Q: What does GGA-PBEsol give for Si-doped tetragonal HfO2 (P42/nmc) with 6.25% of the cation sites substituted (in-plane cell vectors of the polar phase's (001) plane scaled by +2% biaxial strain, own orientation of lowest energy, one special quasi-random Hf30Si2O64 cell) (remark: not checked against measurements; the tetragonal cell is distorted, and is tetragonal only on average)?
A: The calculated band gap (counting any defect levels) is 4.37 eV.

Q: What does HSE06 on r2SCAN+rVV10 geometries give for HfO2:Zr (Pca2₁, Zr on 25% of cation sites) (no applied stress, one SQS realization with cell contents Hf24Zr8O64)?
A: The calculated band gap (counting any defect levels) is 5.82 eV.

Q: What does HSE06 on r2SCAN+rVV10 geometries give for Pca2₁ Hf0.5Zr0.5O2 with Al on 3.12% and Ta on 3.12% of the cation sites (stress-free, single Hf15Zr15AlTaO64 special quasirandom structure, lowest-barrier path found without constraints for polarization reversal in 32 formula units)?
A: The calculated band gap (at the transition state) is 5.61 eV.

Task: estimate the HSE06 on r2SCAN+rVV10 geometries result for zinc blende Ga0.75Sc0.25N with Lu on 12.5% of the cation sites (stress-free, one quasi-random Ga30Sc12Lu6N48 cell) (remark: this method missed its lab check).
Answer: calculated band gap (counting any defect levels) 3.50 eV

Q: What does GGA-PBEsol give for r-TiO2 (rutile phase) (Cm phase under (111) epitaxial strain to match IrO2) (remark: not checked against measurements; its symmetry isn't settled)?
A: The calculated band gap is 1.92 eV.

Q: What does HSE06 on r2SCAN+rVV10 geometries give for polar orthorhombic HfO2 (No. 29) with 6.25% of the anions replaced by N and 3.12% of the O sites vacant to balance charge (zero stress, Hf32O58N4 supercell, homogeneous switching via Pbcm with O atoms crossing the cation planes)?
A: The calculated band gap (at the transition state) is 4.24 eV.

Q: What does HSE06 on r2SCAN+rVV10 geometries give for anatase-phase TiO2 with 2 Ti replaced by P and 2 O replaced by N in a cell of 8 formula units (relaxed to zero stress, lowest-energy configuration sampled, SG P21) (remark: not checked against measurements)?
A: The calculated band gap is 3.30 eV.

Q: What does HSE06 on r2SCAN+rVV10 geometries give for Y-doped layered hexagonal Al0.75Sc0.25N (4.17% of cation sites, layers held flat) (no applied stress, one SQS realization with cell contents Al34Sc12Y2N48) (remark: this method missed its lab check)?
A: The calculated band gap (counting any defect levels) is 2.95 eV.

Task: estimate the r2SCAN+rVV10 result for rutile TiO2 with 2 Sc for Ti and 1 O vacancy in 8 formula units (lowest arrangement found, (101) film clamped to the lattice of SnO2, space group P1) (remark: not checked against measurements).
Answer: calculated band gap 2.71 eV

Task: estimate the DD-PBE0 on r2SCAN+rVV10 geometries result for Ti-site co-substituted SrTiO3 perovskite (1 Y + 1 Ta, 4-f.u. cell) (relaxed to zero stress, lowest-energy configuration sampled, SG P1) (remark: not checked against measurements).
Answer: calculated band gap 4.60 eV

Q: What does HSE06 on r2SCAN+rVV10 geometries give for polar orthorhombic (Pca21) HfO2 with Ce on 12.5% of the cation sites (stress-free, one quasi-random Hf28Ce4O64 cell, uniform polarization reversal with the polar and spacer layers swapping roles) (remark: another path to the same state is lower)?
A: The calculated band gap (at the transition state) is 4.10 eV.

Q: What does r2SCAN+rVV10 give for P42/nmc-phase HfO2 with 12.5% Ta cation substitution compensated by vacancies on 3.12% of the cation sites (no applied stress, one SQS realization with cell contents Hf27Ta4O64) (remark: not checked against measurements; the tetragonal cell is distorted, and is tetragonal only on average)?
A: The calculated band gap (counting any defect levels) is 4.19 eV.

Q: What does r2SCAN+rVV10 give for B-substituted anatase TiO2 with 2 B on the Ti sublattice and 1 vacancy on the O sublattice per 16 f.u. (lowest-energy config. found, stress = 0, SG P-1) (remark: not checked against measurements)?
A: The calculated band gap is 2.65 eV.

Q: What does DD-PBE0 on r2SCAN+rVV10 geometries give for rutile TiO2 with 2 Te for Ti in 8 formula units (one quasi-random cell, stress-free, space group Cm) (remark: not checked against measurements)?
A: The calculated band gap is 2.32 eV.

Task: estimate the r2SCAN+rVV10 result for indium-doped GaN, rocksalt phase, doping level 8.33% of cation sites (no applied stress, one SQS realization with cell contents Ga44In4N48) (remark: the same calculation in HSE06 missed its lab check).
Answer: calculated band gap (counting any defect levels) 1.09 eV

Q: What does GGA-PBEsol give for polar orthorhombic (Pca21) Hf0.5Zr0.5O2 with Ga on 12.5% of the cation sites and compensating vacancies on 3.12% of the O sites ((111) film at 0% biaxial strain, one quasi-random Hf14Zr14Ga4O62 cell) (remark: not checked against measurements)?
A: The calculated band gap (counting any defect levels) is 3.77 eV.

Task: estimate the GGA-PBEsol result for Al0.75Sc0.25N with 6.25% cation-site Si doping compensated by 2.08% cation-site vacancies in the layered-hexagonal (h-BN-type) phase, layers held planar (no applied stress, one SQS realization with cell contents Al32Sc12Si3N48) (remark: the same calculation in HSE06 missed its lab check).
Answer: calculated band gap (counting any defect levels) 1.91 eV

Q: What does HSE06 on r2SCAN+rVV10 geometries give for w-Al0.75Sc0.25N with Ca at 18.8% of the metal sites and charge-balancing vacancies at 6.25% of the N sites (no applied stress, one SQS realization with cell contents Al27Sc12Ca9N45) (remark: this method missed its lab check)?
A: The calculated band gap (counting any defect levels) is 2.22 eV.

Task: estimate the r²SCAN result for t-phase ZrO2 (P42/nmc) with 6.25% Ga (cation-site basis) and 1.56% compensating O vacancies (O-site basis) (in-plane cell vectors of the polar phase's (111) plane scaled by -1% biaxial strain, own orientation of lowest energy, one special quasi-random Zr30Ga2O63 cell) (remark: not checked against measurements).
Answer: calculated band gap (counting any defect levels) 4.32 eV

Task: estimate the HSE06 on r2SCAN+rVV10 geometries result for vacancy-compensated Y-doped Pca2₁ Hf0.5Zr0.5O2, Y on 6.25% of cation sites and vacancies on 1.56% of O sites (in-plane cell vectors of the polar phase's (111) plane scaled by -2% biaxial strain, own orientation of lowest energy, one special quasi-random Hf15Zr15Y2O63 cell) (remark: not checked against measurements).
Answer: calculated band gap (counting any defect levels) 4.88 eV

Q: What does HSE06 on r2SCAN+rVV10 geometries give for Pca2₁ ZrO2 with Y on 6.25% and Ta on 6.25% of the cation sites (in-plane cell vectors of the polar phase's (001) plane scaled by +2% biaxial strain, own orientation of lowest energy, one special quasi-random Zr28Y2Ta2O64 cell) (remark: not checked against measurements)?
A: The calculated band gap (counting any defect levels) is 5.29 eV.

Task: estimate the HSE06 on r2SCAN+rVV10 geometries result for wurtzite AlN with 50% Sc on the cation sublattice, the Sc atoms filling neighboring basal planes in turn (no external stress, supercell composition Al24Sc24N48) (remark: this method missed its lab check).
Answer: calculated band gap (counting any defect levels) 4.39 eV

Q: What does HSE06 on r2SCAN+rVV10 geometries give for tetragonal HfO2 in P42/nmc with Gd at 6.25% and Sc at 6.25% of the cation sites and O vacancies at 3.12% of the O sites for charge neutrality (no applied stress, one SQS realization with cell contents Hf28Gd2Sc2O62) (remark: not checked against measurements; the tetragonal cell is distorted, and is tetragonal only on average; 4f levels left out)?
A: The calculated band gap (counting any defect levels) is 5.90 eV.

Q: What does HSE06 on r2SCAN+rVV10 geometries give for Hf0.5Zr0.5O2 in the polar orthorhombic Pca2_1 structure with Gd replacing 6.25% and Si replacing 3.12% of the cations, charge-balanced by vacancies on 1.56% of the O sites (stress-free, single Zr15Hf14Gd2SiO63 special quasirandom structure, lowest-barrier path found without constraints for polarization reversal in 32 formula units) (remark: 4f levels left out)?
A: The calculated band gap (at the transition state) is 5.61 eV.

Task: estimate the HSE06 on r2SCAN+rVV10 geometries result for wurtzite GaN co-doped with Zn (16.7% of cation sites) and Ti (16.7% of cation sites) (film orientation (0001), -2% biaxial strain, Ga32Zn8Ti8N48 simulation cell, one quasi-random structure) (remark: this method missed its lab check).
Answer: calculated band gap (counting any defect levels) 2.32 eV

Q: What does DD-PBE0 on r2SCAN+rVV10 geometries give for anatase-phase TiO2 with 1 Ti replaced by Mg and 2 O replaced by F in a cell of 8 formula units (lowest-energy config. found, stress = 0, SG Cm) (remark: not checked against measurements)?
A: The calculated band gap is 3.66 eV.

Q: What does DD-PBE0 on r2SCAN+rVV10 geometries give for perovskite SrTiO3 with 1 Mg for Ti and 2 Nb for Ti in 4 formula units (lowest arrangement found, stress-free, space group P1) (remark: not checked against measurements)?
A: The calculated band gap is 3.59 eV.

Q: What does HSE give for vacancy-compensated Sc-doped ZrO2 (monoclinic, P21/c) with 6.25% Sc on cation sites and 1.56% vacancies on O sites (no applied stress, one SQS realization with cell contents Zr30Sc2O63) (remark: not checked against measurements)?
A: The calculated band gap (counting any defect levels) is 5.02 eV.

Q: What does DFT-LDA give for Al0.75Sc0.25N (wurtzite), Hf content 6.25% of cation sites, compensating cation vacancies 2.08% of cation sites (film orientation (0001), -1% biaxial strain, Al32Sc12Hf3N48 simulation cell, one quasi-random structure) (remark: the same calculation in HSE06 missed its lab check)?
A: The calculated band gap (counting any defect levels) is 2.48 eV.

Task: estimate the r²SCAN result for wurtzite AlN co-doped with Sr (12.5% of cation sites) and Si (12.5% of cation sites) (no applied stress, one SQS realization with cell contents Al36Sr6Si6N48) (remark: the same calculation in HSE06 missed its lab check).
Answer: calculated band gap (counting any defect levels) 2.45 eV

Task: estimate the HSE06 on r2SCAN+rVV10 geometries result for ZrO2:Ge (Pca2₁, Ge on 6.25% of cation sites) (in-plane cell vectors of the polar phase's (001) plane scaled by -3% biaxial strain, own orientation of lowest energy, one special quasi-random Zr30Ge2O64 cell) (remark: not checked against measurements).
Answer: calculated band gap (counting any defect levels) 5.43 eV

Q: What does HSE06 on r2SCAN+rVV10 geometries give for polar orthorhombic (Pca21) ZrO2 with Gd on 6.25% of the cation sites and compensating vacancies on 1.56% of the O sites ((001) film at +1% biaxial strain, one quasi-random Zr30Gd2O63 cell, uniform polarization reversal with the polar and spacer layers swapping roles) (remark: 4f levels left out)?
A: The calculated band gap (at the transition state) is 5.41 eV.